DFT results

r²SCAN+rVV10 predicts that the reaction Zr* + 4 F* + TMEDA(g) → Zr vacancy + ZrF4(TMEDA)(g) (TMEDA = tetramethylethylenediamine) at a top Zr atom (originally bonded to 6 F) on β-phase ZrF4(-111) (1.80 nm² cell) (remark: not checked against measurements) has a total reaction energy per atom removed of 0.70 eV.

optB88-vdW//rev-vdW-DF2 predicts that SiHI2 adsorbed on Si-terminated CoSi2(111) (remark: the same calculation in rev-vdW-DF2 missed its lab check; some starts fell apart, so it may be short-lived) has a formation energy relative to HI(g), SiH4(g) and H2(g) of -2.69 eV.

harmonic transition-state theory on RPBE//rev-vdW-DF2 gives the formation of SiBrCH3* and an adsorbed bromine atom from SiBr2CH3* on silicon-terminated C49-type TiSi2(021) (Miller indices for a < c < b) (remark: no saddle, as the path falls straight to the products) a decadic logarithm of the forward rate coefficient in s⁻¹ at 200 °C of 9.6, a decadic logarithm of the forward rate coefficient in s⁻¹ at 300 °C of 10.2, a decadic logarithm of the forward rate coefficient in s⁻¹ at 400 °C of 10.6 and a base-10 logarithm of the per-site reverse rate constant in s⁻¹ at 300 °C and unit coverages of 5.4.

optB88-vdW//rev-vdW-DF2 predicts that SiF on Si-terminated t-WSi2(112) (1.24 nm² cell) (remark: not checked against measurements; the surface itself rearranges) has an adsorbate formation energy, averaged over all adsorbates at 4.8/nm², with respect to HF(g), SiH4(g) and H2(g) of -1.37 eV, an adsorbate formation energy, averaged over all adsorbates at 8.0/nm², with respect to HF(g), SiH4(g) and H2(g) of -1.34 eV and an adsorbate formation energy, averaged over all adsorbates at 11.3/nm², with respect to HF(g), SiH4(g) and H2(g) of -1.20 eV.

ωB97M-V//ωB97X-D3(BJ) predicts that the gas-phase dissociative ionization e⁻ + GeMe3(tBu) → GeMe3⁺ + tBu + 2 e⁻ (remark: not checked against measurements) has a reaction threshold energy from thermochemistry at 0 K of 9.32 eV.

r2SCAN meta-GGA predicts that an In atom (bonded to 5 O; to 6 O without the defect; 2.74 Å from the defect) at an O vacancy (charge +2; the missing O was bonded to 4 In; nearest metals In at 2.1 Å, In at 2.2 Å, In at 2.3 Å, In at 2.7 Å and In at 3.5 Å) in amorphous In2O3 (remark: not checked against measurements; a learned potential made the glass; the structure isn't a minimum in HSE06; includes a lasting rearrangement of the glass; without the cell's charged background, about 0.2 eV higher per unit of positive charge; with the core hole its sign may differ) has an In 1s BE shift (initial state only) vs. mean In BE of the defect-free film of -0.16 eV and an In 1s BE shift (initial state only, same atom, defective minus pristine) of -0.13 eV.

r2SCAN meta-GGA predicts that the 10 O atoms (those within 4 Å of the defect) at an O vacancy (charge +2; the missing O was bonded to 3 In and 1 Zn; nearest metals In at 2.1 Å, Zn at 2.1 Å, In at 2.3 Å, In at 2.7 Å and In at 3.3 Å) in non-crystalline In–Ga–Zn oxide with [In]:[Ga]:[Zn] = 2:1:2 (remark: not checked against measurements; a learned potential made the glass; without the cell's charged background, about 0.2 eV higher per unit of positive charge) has a mean O 1s binding energy shift in the initial-state approximation, relative to the same atoms without the defect of 0.20 eV.

r²SCAN+rVV10//rev-vdW-DF2 predicts that the reaction MoO2(acac)2* + O* → MoO2(acac)* + CH3C(O)2CHC(CH3)O* on Mo(110) (acac: acetylacetonate) (remark: this method puts whole depositions too far uphill) has a surface reaction energy ΔE, each adsorbate in its own cell of -0.40 eV.

ωB97M(2)//PBE0-D3(BJ) gives the gas-phase reaction Si(nPr)Cl3 + H2O → Si(nPr)Cl2(OH) + HCl an enthalpy change of the reaction at 298 K of -15.9 kJ/mol.

PBE0-D3(BJ)//ωB97X-D3(BJ) gives dissociative electron ionisation of an isolated ReO3Cl molecule into ReO2Cl⁺, atomic oxygen and 2 outgoing electrons (remark: not checked against measurements) a reaction threshold energy from thermochemistry at 0 K of 15.64 eV.

r²SCAN ΔSCF on r²SCAN+rVV10 geometries predicts that a surface Hf atom (bonded to 4 O and 2 F; 3.4 Å below the surface's top heavy atom) of a-HfO2 (6.7 F/nm²) (remark: its lab check passed, but had no case like this; one small patch, and a learned potential made the glass; the surface is metastable, as it has a lower form; less sure for a transition metal in a compound) has a Hf 4f7/2 CLS relative to the substrate component of 0.88 eV, a Hf 4f7/2 CLS in the initial-state approximation, relative to the substrate peak of 0.68 eV and a final-state term of ΔEB(Hf 4f7/2) relative to the substrate peak of 0.20 eV.

scalar-relativistic r²SCAN predicts that the germanium–thallium neutral-atom pair in isolation (lowest electronic state found, relative to the separate atoms) (remark: not checked against measurements; lacks spin-orbit coupling, which matters here) has an interaction energy at a separation of 1.1 Å of 135.7 eV, an interaction energy at a separation of 1.2 Å of 85.50 eV, an interaction energy at a separation of 1.3 Å of 54.31 eV, an interaction energy at a separation of 1.4 Å of 34.59 eV, an interaction energy at a separation of 1.5 Å of 21.92 eV and an interaction energy at a separation of 1.6 Å of 13.69 eV.

r2SCAN meta-GGA gives N_O in a-InGaZnO4 (cooling rate 3 K/ps) (at an O site originally bonded to Zn at 1.98 Å, In at 2.15 Å, In at 2.17 Å, In at 2.19 Å) (remark: a learned potential made the glass; not checked against measurements, and a related check on crystals missed; a single hole may be bound too weakly; one site in one model) an effective correlation energy U_eff of 0.23 eV.

PBEsol ΔSCF on r²SCAN+rVV10 geometries predicts that a C atom (bonded to 3 H and Al) of intact adsorbed AlMe on (101) face of alpha-cristobalite SiO2 carrying 4.9 hydroxyls per square nanometre as single silanols (coverage 0.61 per nm²) (remark: not checked against measurements) has a core-level C 1s binding-energy shift (relative to C bonded to 3 H and Al in gaseous AlMe) of -1.01 eV.

PBE0-D3(BJ)/SMD//B3LYP-D4 predicts that the Si-C bond-breaking step in wet etching of low-k SiCOH (modeled by the SiF3-CH3 cluster) by aqueous HF2⁻ (no further explicit waters, etchant at 1 mol/L, associative path) (remark: this method missed its lab check; with so few waters the separated reactants lie too high, so the etchant seems too reactive) has a reactant-complex free energy at 25 °C, referenced to the free reactants of 28.4 kJ/mol, a Gibbs free energy change for forming the intermediate adduct from the separated reactants at 25 °C of -1.7 kJ/mol, a Gibbs energy of the second transition state relative to the separated reactants (Si-F forms, Si-C breaks and H transfer, 25 °C) of 109.9 kJ/mol and a ΔG of the product complex vs. separated reactants (25 °C) of -117.0 kJ/mol.

RPBE gives the hcp Ru(0001) / D019 Al3Y(0001) junction (listed from the bottom up, matched at 16:3 surface cells, strained by up to 0.4%, each crystal's close-packed rows turned from the last one's by 30°) (remark: the same calculation in r2SCAN missed its lab check; an idealized interface) a work of adhesion between lower Ru and upper Al3Y of 3.15 J/m².

ωB97M-V//ωB97X-D3(BJ) predicts that gaseous InMeF(dmp) (name: (3-dimethylaminopropyl)fluoro(methyl)indium) (remark: the ion is at best metastable) has an In 5p character of the added electron's orbital after structural rearrangement of the anion of 49 %, an In 5s character of the added electron's orbital after structural rearrangement of the anion of 20 %, a C 2p character of the added electron's orbital after structural rearrangement of the anion of 12 %, a C 2s character of the added electron's orbital after structural rearrangement of the anion of 5 %, a proportion of the rearranged anion's extra-electron orbital not accounted for by shells occupied in the isolated atoms of 6 % and a root-mean-square radius of the orbital occupied by the excess electron in the rearranged anion of 2.4 Å.

ωB97M-V//r²SCAN+rVV10 gives the reaction NiBr* + Cl* → Ni vacancy + NiClBr(g) at a top Ni atom (originally bonded to 5 Cl) on NiCl2(10-14) (1.44 nm² cell) (remark: not checked against measurements) an energy required for desorption of the etch product of 3.46 eV.

PBE0-D3(BJ) predicts that gaseous Mg(iPr)Cl has a magnitude of the dipole moment of 2.37 D, a HOMO level of -6.63 eV, a calculated H-L gap of 5.47 eV, a ZPE of 245.0 kJ/mol, a S°(298 K) of 359 J/(mol K) and a strongest infrared absorption peak, harmonic wavenumber of 2991 cm⁻¹.

transition-state theory on rev-vdW-DF2//r²SCAN+rVV10 predicts that the reaction Si2H6(g) → Si2H5* + H* (dissociative adsorption) at the two atoms of one dimer (bare Si and bare Si) on otherwise H-saturated Si(001)(2×1) (2.36 nm² cell) (remark: r2SCAN+rVV10 missed its lab check on barriers) has a log₁₀ of the first-order rate constant for reaction from the adsorbed state, in s⁻¹, at 800 °C of 11.4 and a log₁₀ of the first-order rate constant for reaction from the adsorbed state, in s⁻¹, at 1000 °C of 11.5.

HSE06+rVV10 on r²SCAN+rVV10 geometries gives an Zr atom adsorbed on free-standing graphene containing a divacancy with 4 O-for-C substitutions around its edge (remark: not checked against measurements; leaving the opening costs more) an Eb for penetration through the sheet, from the landing site of 1.50 eV.

rev-vdW-DF2 predicts that Co(CO) on Co/Si-terminated CoSi(100) in the presence of preadsorbed silicon (12.8 × 10¹⁴ atoms/cm²) (1.17 nm² cell) has a total net Bader charge summed over the adsorbate atoms of -0.48 e, an adsorption-induced work function shift Δφ of 0.20 eV and a harmonic ν_max of the adsorbate of 1969 cm⁻¹.

CCSD(T)//ωB97X-D3(BJ) gives the gas-phase dissociative ionization e⁻ + AlMe(OMe) → AlMe⁺ + OCH3 + 2 e⁻ (remark: not checked against measurements) a reaction threshold energy from thermochemistry at 0 K of 11.23 eV.

r²SCAN+rVV10 predicts that a free-standing (011) slab of polar orthorhombic (Pca21) ZrO2 with 8 cation layers (polar axis c, with 3 H2O taken up on each face per 38 Å² cell) (remark: not checked against measurements; includes the effect of the field from its faces' net charge) has a surface excess stress per side of the slab, parallel to the 5.27 Å cell axis (negative if compressive) of -1.24 N/m, an excess in-plane normal force per unit width per face perpendicular to the 5.27 Å cell edge (positive in tension) of -1.86 N/m and an abs. excess shear stress (per face, along the 5.27 Å cell axis) of 0.05 N/m.

PBE0-D3(BJ)/SMD//B3LYP-D4 with no outer waters gives the ligand substitution [Zn(H2O)6]²⁺ + NCS⁻ ⇄ [Zn(NCS)(H2O)5]⁺ + H2O in aqueous medium (ligand, in any protonation state: thiocyanate) (remark: the same calculation in ωB97M-V/SMD missed its lab check; the method's mean absolute error on like measurements is 8.8 log units) a base-10 logarithm of the binding constant K at 25 °C of 6.0.

RPBE on rescaled r²SCAN geometries predicts that a free-standing 2.34 nm thick (110) film of Ta in Im-3m (10 atomic layers) (remark: not checked against measurements) has an E − E_bulk per atom at 0 K of 0.219 eV atom⁻¹ and an effective surface energy γ_eff at 0 K (excess energy per nominal area) of 2.22 J/m².

ωB97M-V//ωB97X-D3(BJ) predicts that gaseous LaO(OH) (name: hydroxooxolanthanum) has an energy change of the cation on relaxation from the neutral geometry of -0.38 eV and an energy of the relaxed anion relative to the anion at the neutral geometry of 0.04 eV.

HSE06 on r²SCAN+rVV10 geometries predicts that the 180-degree domain wall on (10-10) in R3c-phase LiTaO3 (the X wall, at +2% biaxial strain across the polar axis) (remark: not checked against measurements) has a calculated E_gap (of a single domain, on the supercell's k-mesh) of 5.33 eV, a calculated E_gap (with the walls, on the supercell's k-mesh) of 4.92 eV, a ΔE_VBM relative to a single domain of 0.06 eV and a ΔE_CBM (vs. single domain) of -0.35 eV.

r2SCAN meta-GGA gives the In–vacancy pair moving on the Ti sublattice in α-Ti (path: the lowest for long-range travel within one plane) (remark: a rival form or path lies close; the same calculation in PBEsol missed its lab check) a lowest principal value of the elastic dipole difference, saddle point minus orientation-averaged ground state (positive = expansive) of -6.4 eV, a second-largest eigenvalue of the migration dipole tensor P_sad − ⟨Pgs⟩, ground state averaged over its orientations, positive sign for dilation of -1.5 eV and a largest principal value of the saddle-point elastic dipole tensor relative to the orientationally averaged ground-state dipole tensor (positive for lattice expansion) of 5.0 eV.

RPBE//r²SCAN+rVV10 predicts that the reaction Si (second layer) + Ge (top layer) → Si (top layer) + Ge (second layer) (direct exchange between the top two layers; the two bonded atoms swap places directly, with no adatom or vacancy to help) on H-covered Ge(001)-2×1 (2.56 nm² cell) (remark: not checked against measurements) has a reaction energy ΔE of -0.12 eV.

r²SCAN-D4//ωB97X-D3(BJ) predicts that gaseous NbOBr (name: bromooxoniobium) (remark: the singlet is spin-contaminated, so the true gap is probably about twice this) has an electronic energy of the singlet state with respect to the triplet state of 0.22 eV.

r²SCAN-D4//ωB97X-D3(BJ) predicts that the gas-phase dissociative electron attachment e⁻ + WCp2H → WCpH⁻ + Cp (remark: not checked against measurements) has a reaction threshold energy from thermochemistry at 0 K of 4.50 eV.